{"compound": "Mn2Fe", "space_group": "P-62m", "method": "r2SCAN", "average Mn Bader charge [e]": 0.18, "average Fe Bader charge [e]": -0.35}
{"compound": "In10SnS14", "space_group": "Pm", "method": "r²SCAN shifted to the HSE06 gap", "static refractive index n(0)": 2.76, "ion-clamped dielectric constant": 7.63, "real refractive index (589 nm)": 3.11, "optical birefringence (λ → ∞)": 0.067, "refractive-index anisotropy at 589 nm": 0.140, "energy at which direct absorption first reaches 1 per micrometre [eV]": 1.88}
{"compound": "Zr2TiAuN", "space_group": "P4/mmm", "method": "r2SCAN", "450 nm reflectance [%]": 52, "550 nm reflectance [%]": 53, "633 nm reflectance [%]": 52, "650 nm reflectance [%]": 52}
{"compound": "Sr3In2Ge2", "space_group": "Immm", "method": "r2SCAN", "volume [Å^3/atom]": 30.7}